Formula	Symmetry	Case	Method	Remark	Result
TiMnFePt (110)	F-43m	8.5 Å film	optPBE-vdW	doubtful	calculated energy gap 0.00 eV
SrNiCu2	R3m	neutral interstitial C atom (C_i), 32-atom cell, from the pure elements	PET-MAD-S 1.6 (machine-learned potential)	-	formation energy 1.46 eV